Calculated properties

triclinic Cd₃Pb₃S₅Se (P1), neutral Pb-on-S antisite (PbS) (site 3 of 5), 24-atom cell, from the pure elements
functional: DFT (r2SCAN)
formation enthalpy: 3.5 eV

orthorhombic Zn₄Ni₃Pt (Pmmm), neutral H at an interstitial site (Hᵢ), 32-atom cell, from the pure elements
functional: TM
remark: doubtful: it includes the strain energy of another functional's geometry
formation enthalpy: 0.4 eV